DFT results

We ran rev-vdW-DF2//r²SCAN+rVV10 on the reaction N-H* + Ru(cymene)(chd) → N-Ru(cymene)(chd·H)* (Ru(cymene)(chd) = (1,3-cyclohexadiene)(p-cymene)ruthenium) on amorphous Si3N4 film surface with NH2 and NH site densities of 4.3 and 4.3 nm⁻², respectively (A = 1.16 nm² per cell) (remark: not checked against measurements; its edge-sharing tetrahedra may be unusually reactive; one patch of a glass that a learned potential made; the slab has a lower form) and found that its reaction energy before product desorption, relative to the separated reactants is -0.07 eV.
When Rh(c-CCHCHCHCH)(CO)2* → Rh(CO)2* + c-CCHCHCHCH* on Rh(211) is calculated with rev-vdW-DF2 (remark: this method puts whole depositions too far uphill), the reaction energy for separately adsorbed reactants and products is -0.17 eV.
When the reaction C2H3O2* + H2O → AcOH + OH* at a full inhibitor layer of acetic acid (bound by AcOH + OH* → C2H3O2* + H2O; 5.4 per nm²) on amorphous Al2O3 with 7.2 OH per 100 Å² of surface (A = 1.11 nm² per cell) is calculated with rev-vdW-DF2//r²SCAN+rVV10 (remark: r2SCAN+rVV10 missed its lab check on layers' densities and losses; one patch of a glass that a learned potential made; the slab has a lower form), the reaction energy before product desorption, relative to the separated reactants is 0.43 eV, the reaction energy from the separated reactants to the separated products is 1.03 eV and the by-product desorption energy is 0.59 eV.
We ran r²SCAN+rVV10//rev-vdW-DF2 on the decomposition of adsorbed Mo(cyclo[CCHCHCHCHCH])(C6H6) to adsorbed Mo(C6H6) and adsorbed cyclo[CCHCHCHCHCH] on the silicon-terminated (110) surface of Mo3Si (remark: this method puts whole depositions too far uphill) and found that its reaction energy for separately adsorbed reactants and products is -0.62 eV.
We ran optB88-vdW//rev-vdW-DF2 on the dissociation step *CHCHCHCCHCH → *CHCHCCH + *C2H2 on the (10-11) facet of Ru (remark: not checked against measurements) and found that its reaction energy for separately adsorbed reactants and products is -0.22 eV.
We ran HSE06-D3(BJ)//r²SCAN+rVV10 on the reaction O-H* + SiMe2(C2H4CF3)(NMe2) → O-SiMe2(C2H4CF3)* + HNMe2 (SiMe2(C2H4CF3)(NMe2) = (dimethylamino)dimethyl(3,3,3-trifluoropropyl)silane) on amorphous SiO2 with 4.1 OH per 100 Å² of surface (A = 1.45 nm² per cell) (remark: not checked against measurements; one patch of a glass that a learned potential made; the slab has a lower form) and found that its reaction energy before product desorption, relative to the separated reactants is -1.63 eV, its reaction energy from the separated reactants to the separated products is -1.15 eV and its by-product desorption energy is 0.48 eV.
We ran RPBE//rev-vdW-DF2 on the reaction CH3NCN* → CH3N* + CN* on Si-terminated CoSi2(111) (remark: not checked against measurements) and found that its reaction energy for separately adsorbed reactants and products is 0.53 eV.
We ran rev-vdW-DF2 on AlH(CH3)2(a) → Al(CH3)2(a) + H(a) on CoAl(110)-Al/Co (remark: this method puts whole depositions too far uphill) and found that its reaction energy for separately adsorbed reactants and products is -0.03 eV.
When the step NH3* + O* → NH2* + OH* on Ir(111) with a preadsorbed O coverage of 7.8 nm⁻² (in-plane cell area 1.03 nm²) is calculated with r²SCAN+rVV10//rev-vdW-DF2 (remark: not checked against measurements), the reaction energy for separately adsorbed reactants and products is 0.85 eV.
When the etch step (*Si)3Si• + HF(g) → (*Si)3SiF + H(g) (the dangling bond taking F from HF) on Si(111), with one F on each top Si atom (1.15 nm² cell) is calculated with RPBE//r²SCAN+rVV10 (remark: not checked against measurements), the reaction energy from the separated reactants to the separated products is 0.48 eV.
When the elementary step cyclo[CCHCH(O)CHCHCH]* → cyclo[CCCH(O)CHCHCH]* + H* on the Mo(110) surface is calculated with optB88-vdW//rev-vdW-DF2 (remark: not checked against measurements), the reaction energy for separately adsorbed reactants and products is -0.05 eV.
When dissociation of adsorbed SiH3CH2CHCH2 into adsorbed SiH2CH2CHCH2 and an adsorbed H atom on Ni-terminated δ-Ni2Si(100) (axes b < a < c) is calculated with RPBE//rev-vdW-DF2 (remark: not checked against measurements), the reaction energy for separately adsorbed reactants and products is -0.19 eV.